Ba<sub>5</sub>(BO<sub>3</sub>)<sub>3</sub>Cl(021) surface (C222<sub>1</sub>) was studied in DFT (r2SCAN), where its surface energy per unit area equals 0.71 J/m2.
Within DFT (r2SCAN), MgGa<sub>2</sub>O<sub>4</sub>(100) surface (P2<sub>1</sub>/c) is found to have a surface energy per unit area of 0.70 J/m2.
The (13-1) surface of Sr8Hf7TiN16 (C2/m) was studied in DFT (r2SCAN), where its surface energy per unit area equals 0.92 J/m2.
Within DFT (PBEsol), RhZn<sub>8</sub>Si<sub>7</sub>Sb<sub>16</sub>(102) surface (I-4) is found to have a surface energy per unit area of 0.63 J/m2.
Within r2SCAN+rVV10, LiSbTe<sub>2</sub>(10-14) surface (R-3m) is found to have a surface energy per unit area of 0.33 J/m2.
Ni<sub>5</sub>Zn<sub>2</sub>Si(110) surface (Cmmm) (spin polarisation off) was studied in DFT (r2SCAN), where its surface energy per unit area equals 2.03 J/m2.
The (0001) surface of InNbS2 (P-6m2) was studied in DFT (r2SCAN), where its surface energy per unit area equals 0.24 J/m2.
Ca<sub>3</sub>LaMn<sub>2</sub>O<sub>8</sub>(001) surface (Amm2) was studied in DFT (r2SCAN), where its surface energy per unit area equals 1.02 J/m2.
Within r2SCAN+rVV10, CuZn<sub>2</sub>GaTe<sub>4</sub>(110) surface (I-42m) is found to have a surface energy per unit area of 0.47 J/m2.
Within DFT (r2SCAN), the (211) surface of GdNiC2 (Amm2) is found to have a surface energy per unit area of 1.68 J/m2.
Within r2SCAN+rVV10, tetragonal PbTeO<sub>3</sub>(100) surface is found to have a surface energy per unit area of 0.40 J/m2.
Tm<sub>2</sub>SnTe(100) surface (I4<sub>1</sub>/amd) was studied in DFT (r2SCAN), where its surface energy per unit area equals 0.61 J/m2.